Calculated properties

- FeGaB (Cmcm): r2SCAN net magnetic moment 0.58 μB per atom
- monoclinic NaNi2CoO4 (P21/m): r²SCAN+U+rVV10 net magnetic moment 0.00 μB per atom